- CH3C(CH)N(a) → CH2C(CH)N(a) + H(a) on the Mo(111) facet: harmonic transition-state theory on rev-vdW-DF2 (remark: this method missed its lab check on barriers) log10 of the forward rate constant in s⁻¹ (200 °C) 3.6, log10 of the forward rate constant in s⁻¹ (300 °C) 5.2, log10 of the forward rate constant in s⁻¹ (400 °C) 6.3, log10 of the backward rate constant in s⁻¹ (300 °C, per site at unit coverages) 5.1
- GaN in the flat-layer P6_3/mmc-type hexagonal structure (planarity imposed), 4.17% of cation sites occupied by Gd, unstressed, disorder represented by a single Ga46Gd2N48 quasirandom cell: r²SCAN+rVV10 (remark: not checked against measurements) lattice constant a 3.334 Å, lattice constant c 4.717 Å